Calculated properties

DFT (r2SCAN) predicts that V12Co3Ni in #47 has an atomic volume of 12.3 Å³/atom.